Calculated properties

## cubic Hf<sub>4</sub>Co<sub>7</sub>Ge<sub>6</sub> [Im-3m], neutral Co vacancy (4-fold site), 34-atom host supercell
PBEsol results
average nearest-neighbor outward relaxation at the defect site: -0.075 angstrom
largest host-atom relaxation distance: 0.075 angstrom

## Na6S2O8FCl [Fm-3m], neutral S vacancy, 36-atom cell
PBEsol results
average nearest-neighbor outward relaxation at the defect site: -0.220 angstrom
largest host-atom relaxation distance: 0.220 angstrom

## monoclinic Si<sub>3</sub>CGe<sub>2</sub> [Cm], neutral C-on-Ge antisite defect, 30-atom host supercell
PBE results
average nearest-neighbor outward relaxation at the defect site: -0.341 angstrom
largest host-atom relaxation distance: 0.378 angstrom

## trigonal In<sub>2</sub>GaSb<sub>3</sub> [P3m1], neutral Sb vacancy (next to 4 In), 24-atom host supercell
PBEsol results
average nearest-neighbor outward relaxation at the defect site: -0.327 angstrom
largest host-atom relaxation distance: 0.976 angstrom

## trigonal GeSSe [P-3m1], neutral S vacancy, 54-atom host supercell
r2SCAN+D3(BJ) results
average nearest-neighbor outward relaxation at the defect site: 0.270 angstrom
largest host-atom relaxation distance: 0.272 angstrom

## W6MoN7 [Cm], neutral N vacancy (site 5 of 7), 42-atom cell
PBE results
average nearest-neighbor outward relaxation at the defect site: -0.038 angstrom
largest host-atom relaxation distance: 0.111 angstrom

## β-niobium subnitride [P-31m], neutral Nb vacancy, 27-atom host supercell
PBE results
average nearest-neighbor outward relaxation at the defect site: 0.046 angstrom
largest host-atom relaxation distance: 0.127 angstrom

## Zn2SSe [R3m], neutral Zn vacancy (next to 3 S and 1 Se), 28-atom cell
PBEsol results
average nearest-neighbor outward relaxation at the defect site: -0.060 angstrom
largest host-atom relaxation distance: 0.180 angstrom